First-principles data

supported Rh_2 cluster on NH2- and NH-covered β-Si3N4(10-10) (4.5 and 4.5 per nm², respectively), most stable structure located, not reacted with the substrate
functional: HSE06+D3(BJ)//r2SCAN+rVV10
remark: the same calculation in r2SCAN+rVV10 missed its lab check; an atom lies within the surface; may include a change of the surface itself
binding energy per atom against isolated adatoms (positive if bound): 0.21 eV
energy to detach one atom as an isolated adatom: 0.42 eV

Al at the (11-24)[1-100] symmetric tilt grain boundary in hcp Ru, substituting for Ru 2.6 Å from the boundary plane, one solute atom per 0.65 nm²
functional: r2SCAN
remark: this method missed its lab check
segregation energy from a substitutional site in bulk Ru (negative if bound): 0.07 eV

AlN in P63mc, ordered alloy with Ca on 1 of 8 Al sites, wurtzite structure, neutral Al7CaN8 cell of symmetry Cm, in tension along [0001], other stresses relaxed
functional: r2SCAN
remark: the cell distorts with no load, and only one orientation of that was followed
distance between the Al-N neighbours that the load stretches most (at 11.7% tensile strain): 2.300 Å
distance between the Al-N neighbours that the load stretches most (at 12.2% tensile strain): 2.361 Å
distance between the Al-N neighbours that the load stretches most (at 12.5% tensile strain): 2.392 Å
distance between the Al-N neighbours that the load stretches most (at 12.8% tensile strain): 2.501 Å

the reaction SiH2Cl* → SiH2* + Cl* on Ni/Si-terminated NiSi(111)
functional: harmonic transition-state theory on optB88-vdW//rev-vdW-DF2
remark: the same calculation in rev-vdW-DF2 missed its lab check on barriers
log10 of the forward rate constant in s⁻¹ (200 °C): 7.8
log10 of the forward rate constant in s⁻¹ (300 °C): 8.6
log10 of the forward rate constant in s⁻¹ (400 °C): 9.2
log10 of the backward rate constant in s⁻¹ (300 °C, per site at unit coverages): 4.8

methylated amorphous SiO2 with 2.8 Si-CH3/nm² and 1.4 OH/nm² (model of SiOCH), reaction [C4H12NSi]* + Ru(C6H6)(chd) → [C4H12NSi]Ru(C6H6)* + chd (Ru(C6H6)(chd) = (benzene)(1,3-cyclohexadiene)ruthenium) at a full inhibitor layer of bis(dimethylamino)dimethylsilane (bound by SiMe2(NMe2)2 + H* → SiC4H12N* + C2H7N; 0.7 per nm²), surface cell area 1.45 nm²
functional: optB88-vdW//r2SCAN+rVV10
remark: not checked against measurements; from a constrained structure, not a true saddle; one patch of a glass that a learned potential made; the products lie above the transition state; the slab may have a lower form
transition-state energy (relative to the separated reactants): 1.45 eV

clean TiN(100), reaction MoCl5 → MoCl4* + Cl* at a full inhibitor layer of benzotriazole (bound by benzotriazole → C6H4N3* + ½ H2; 5.0 per nm²), surface cell area 1.78 nm²
functional: rev-vdW-DF2//r2SCAN+rVV10
remark: not checked against measurements; from a constrained structure, not a true saddle
transition-state energy (relative to the separated reactants): 3.89 eV
shift of the transition-state energy by the inhibitor (inhibited less uninhibited surface, each at its best site): 8.72 eV

substitutional F at the O site in a-InGaZnO with In:Ga:Zn = 5:1:6, original local environment of the O site: 2 In at 2.03 and 2.09 Å, 2 Zn at 2.05 and 2.44 Å
functional: HISS
remark: a learned potential made the glass; not checked against measurements; one site in one model
reaction energy of filling the O vacancy (negative if favourable) (from ½F2, charge 0 when empty and +1 when filled, Fermi level at the conduction band minimum): -4.04 eV
reaction energy of filling the O vacancy (negative if favourable) (from ½F2, charge +2 when empty and +1 when filled, Fermi level at the conduction band minimum): -4.78 eV

Mo(110) with adsorbed MoOF3
functional: detailed balance with unit sticking on rev-vdW-DF2
remark: this method missed its lab check on binding energies
log10 of the desorption rate constant in s⁻¹ (200 °C): -25.0
log10 of the desorption rate constant in s⁻¹ (300 °C): -17.3
log10 of the desorption rate constant in s⁻¹ (400 °C): -11.9

reaction Ir(MeCp)(chd)(g) + 41/3 O2(g) → Ir(s) + 12 CO2(g) + 25/6 H2(g) + 10/3 H2O(g), chd: 1,3-cyclohexadiene
functional: rev-vdW-DF2
remark: this method missed its lab check, putting depositions too far uphill
electronic reaction energy: -56.07 eV
reaction free energy with each gas at 1 bar (200 °C): -59.11 eV
reaction free energy with each gas at 1 bar (300 °C): -59.67 eV
reaction free energy with each gas at 1 bar (400 °C): -60.25 eV

InGaZnO4 (amorphous, low density, 4.75 g/cm³), H atom (neighbours In at 1.80 Å (which has 4 O); nearest O at 2.86 and 2.87 Å) at an O vacancy holding one H (charge +1; as H on metal; the missing O was bonded to 1 In and 2 Ga; nearest metals In at 2.0 Å, Ga at 2.7 Å, Ga at 2.9 Å, Zn at 3.2 Å and Zn at 3.3 Å)
functional: HSE06 on r2SCAN geometries
remark: such values missed their lab check, which had only other elements; a learned potential made the glass; includes a lasting rearrangement of the glass
quadrupole coupling C_Q of ²H: 0.050 MHz
field-gradient asymmetry η: 0.04

bare TiN(100) versus amorphous Si3N4 with 4.3 NH2 and 4.3 NH per nm², initial uptake of RuO4 after the inhibitor thiophene (100 Pa; a layer with a one-molecule gap in each cell wherever it stays), precursor at 10 Pa
functional: transition-state theory on optB88-vdW//r2SCAN+rVV10 (no better than guessing on published processes)
remark: r2SCAN+rVV10 missed its lab check on sticking probabilities; first steps on ideal surfaces, not a film's selectivity; one patch of a glass that a learned potential made; the slab has a lower form; this approach missed its lab check on selectivity
log10 of the uptake rate on TiN(100) over that on Si3N4 (150 °C): 7.9
log10 of the uptake rate on TiN(100) over that on Si3N4 (250 °C): 7.3

amorphous oxide with a metal composition of In:Ga:Zn = 10:1:1, O atom (of a hydroxyl; neighbours In at 2.12 Å (which has 6 O), In at 2.12 Å (5 O); H at 0.992 Å; 0.99 Å from the defect) at interstitial H (charge -1; as a hydroxyl; nearest metals In at 2.6 Å, In at 2.6 Å, In at 2.6 Å, In at 2.7 Å and In at 3.4 Å)
functional: HSE06 on r2SCAN geometries
remark: such values missed their lab check; a learned potential made the glass; it may ionize in a larger cell; metals trap two of the electrons, and in HSE06 such forms are almost never as stable as charge +1
quadrupole coupling C_Q of ¹⁷O: 7.04 MHz
field-gradient asymmetry η: 0.44

bare amorphous HfO2, top Hf atom (originally bonded to 5 O) carrying 3 HCOO (the surface has 3 H on its O atoms), 1.19 nm² cell
functional: r2SCAN+rVV10
remark: a state may be metastable; one patch of a glass that a learned potential made
Bader charge of the Hf atom: 2.78 e
total Bader charge of the ligands: -2.22 e
outward displacement of the Hf atom: 0.84 Å
length of the Hf atom's shortest bond to the surface: 2.00 Å
number of the Hf atom's remaining bonds to the surface: 4

clean copper (111) surface, reaction Ru(EtCp)2 → C14H17Ru* + H* (by C-H scission; Ru(EtCp)2 = bis(ethylcyclopentadienyl)ruthenium) at a full inhibitor layer of 1-hexyne (bound by BuCCH → C6H9* + ½ H2; 6.1 per nm²), 1.48 nm² supercell, gas pressure 10 Pa
functional: transition-state theory on optB88-vdW//r2SCAN+rVV10
remark: not checked against measurements; a surface atom is drawn up, over an unknown barrier; from a constrained structure, not a true saddle; the final products' energy is unknown; with estimated vibrations
log10 of the net rate per site in s⁻¹, ignoring competing reactions (150 °C): -45.2
log10 of the net rate per site in s⁻¹, ignoring competing reactions (250 °C): -36.6
log10 of the net rate per site in s⁻¹, ignoring competing reactions (350 °C): -30.8

gaseous CF3CH=CHCF3, name: (E)-1,1,1,4,4,4-hexafluoro-2-butene
functional: ωB97X-D3(BJ)
C-F bond length: 1.345 Å
shortest C-C bond length: 1.319 Å
longest C-C bond length: 1.502 Å
C-H bond length: 1.084 Å

Si(100)-(2×1), with one F on each dimer atom, etch step (*Si)2(*SiF)SiF + H2O(g) → (*Si)2(*SiF)Si(OH) + HF(g) (H2O replacing F), 1.18 nm² cell
functional: rev-vdW-DF2//r2SCAN+rVV10
remark: r2SCAN+rVV10 missed its lab check on barriers
activation barrier (from the adsorbed state): 1.03 eV
transition-state energy (relative to the separated reactants): 0.49 eV
reverse barrier (from the adsorbed products): 0.72 eV

Ni2ZrSi2 in I4/mmm, after r2SCAN structural relaxation
functional: HSE06 + Boltzmann transport with a constant mean free path
remark: the same calculation in r2SCAN missed its lab check
apparent carrier density from the size of the mean Hall coefficient at 295 K: 8.76 ×10²² cm⁻³
Hall mobility at 295 K per nm of mean free path: 0.728 cm²/(V s)

4H-SiC in P63mc, Zn on Si's site, 4H polytype, hexagonal (h) Si site, charge -2, no free-carrier scattering, 1e20 defects/cm³
functional: PBEsol (partly with r2SCAN force constants) + T-matrix and Boltzmann transport
remark: the same calculation in r2SCAN missed its lab check on dopants that give free carriers; from a small supercell, whose images affect the defect strongly
mean phonon-defect scattering rate from the mass change alone (2 THz): 0.16 ns⁻¹
mean phonon-defect scattering rate from the mass change alone (3 THz): 1.0 ns⁻¹
mean phonon-defect scattering rate from the mass change alone (4 THz): 4.5 ns⁻¹
mean phonon-defect scattering rate from the mass change alone (6 THz): 78 ns⁻¹
mean phonon-defect scattering rate from the mass change alone (8 THz): 94 ns⁻¹
mean phonon-defect scattering rate from the mass change alone (12 THz): 48 ns⁻¹

the gas-phase dissociative ionization e⁻ + SeHMe → SeH⁺ + CH3 + 2 e⁻
functional: B2GP-PLYP-D3(BJ)//ωB97X-D3(BJ)
remark: not checked against measurements
thermochemical threshold energy at 0 K: 12.29 eV

carbon (C) in Fd-3m, point defect N_C, charge 0, spin 1/2, about C3v symmetry, nucleus: N with 3 C at 1.47 Å, part of the defect, 2.04 Å from the atom with the most spin
functional: HSE06
net p spin on the atom (in its PAW sphere): 0.129 electrons

the reaction Al(CH3)3* → Al(CH3)2* + CH3* on Al/Ni-terminated NiAl(110) precovered with 1.8 (Cp) per nm², 1.64 nm² cell
functional: rev-vdW-DF2
remark: this method missed its lab check on clean surfaces' barriers; the clean surface's cell may differ in width
energy of the transition state less that on the clean surface, both relative to the gas: 0.12 eV

amorphous oxide of Ga and Zn in the atomic ratio 5:1, O atom (neighbours Ga at 1.87 Å (which has 4 O), Ga at 1.87 Å (4 O), Ga at 1.89 Å (4 O); 2.83 Å from the defect) at an O vacancy holding one H (charge 0; as H on metal; the missing O was bonded to 3 Ga; nearest metals Ga at 1.7 Å, Ga at 1.8 Å, Ga at 2.0 Å, Ga at 3.2 Å and Ga at 3.5 Å)
functional: r2SCAN
remark: not checked against measurements; a learned potential made the glass; this form is never the stable one in HSE06
isotropic ¹⁷O hyperfine coupling: -76.2 MHz
principal ¹⁷O hyperfine value (smallest in size): -68.1 MHz
principal ¹⁷O hyperfine value (middle in size): -68.6 MHz
principal ¹⁷O hyperfine value (largest in size): -91.9 MHz

thermal ALD of Rh on Rh(111) from [RhCl(CO)2]2, then (CH3)3CNH2, doses: 10 Pa for 2 s then 100 Pa for 10 s, with 5 s purges
functional: a mean-field microkinetic model on r2SCAN+rVV10//rev-vdW-DF2 (worse than guessing on published processes)
remark: this model missed its lab check; the model has no sink for the precursor's carbon, so any that stays limits growth; the slab's lower magnetic state isn't used; unlimited, CVD-like growth from an endless supply of gas
net Rh growth per cycle (400 °C): 17 atoms/nm²

the reaction Mo((CH3)3CN)(N(CH3)2)* → Mo((CH3)3CN)* + N(CH3)2* on Mo/N-terminated β-Mo2N(001)
functional: optB88-vdW//rev-vdW-DF2
remark: this method puts whole depositions too far uphill; the program warned about an electronic state
reaction energy (each species adsorbed separately): 1.15 eV